r2SCAN gives WO2 [Fm-3m] (+0.5% biaxial strain in the (001) plane) an electronic density of states near the Fermi level (within about 0.2 eV) of 1.505 states/eV per atom, an average vF of 1.895 10⁵ m/s, an isotropically averaged Drude plasma energy of 4.382 eV, an intraband plasma frequency ωp (E ∥ ab) of 4.294 eV, an ωp ∥ c of 4.552 eV and an orientation-averaged ρλ product of 5.582 10⁻¹⁶ Ω m².
vdW-DF3-opt2 gives TiIrGe [F-43m] an E_f of -0.62 eV/atom.
PBEsol gives Al2BGaP4 [R3m, #160] a frequency of the lowest Γ-point optical mode (negative values denote imaginary frequencies) of 73.78 cm^-1.
rVV10 gives K3Zn2F7 [I4/mmm] (remark: doubtful: it includes the strain energy of another functional's geometry) an E_f of -2.74 eV/atom.
PBEsol predicts that At3CsRb2 [P-3m1, #164] ((0001) plane strained biaxially by +0.5%) has an elastic strain energy of 0.067 meV/atom and a mean in-plane stress (negative in compression) of 0.047 GPa.
PET-OMat-S+D3(BJ) (machine-learned potential) predicts that ordered Zn0.75Cd0.25Te [P-43m, #215] has an average volume per atom of 29.7 Å3/atom.
DD-PBE0 gives LiLuSeTe [P3m1, #156] a calculated electronic band gap of 2.54 eV.
vdW-DF2 predicts that Ag2PbSe2 [P-3m1, #164] has a bulk modulus B of 41 GPa.